First-principles data

Within r2SCAN on HSE06 geometries, the (Hᵢ–Mn_Ga) defect complex in wurtzite GaN (P6₃mc, no. 186) (charge 0, spin 5/2, about C3v symmetry, nucleus: Mn with 1 H at 1.90 Å and 4 N at 2.00 to 2.46 Å, part of the defect and with the most spin) (remark: not checked against measurements) is found to have an e²Qq/h (⁵⁵Mn) of 125 MHz.